single substitutional Pd impurity in the surface plane of Ru(10-11) / rev-vdW-DF2 / h_Pd above the clean-surface top atomic plane: 0.15 angstrom / off-site displacement of Pd: 0.16 angstrom / d_min(Pd–Ru): 2.69 angstrom / net Bader charge of Pd: -0.26 e / maximum atomic displacement d_max in the host: 0.06 angstrom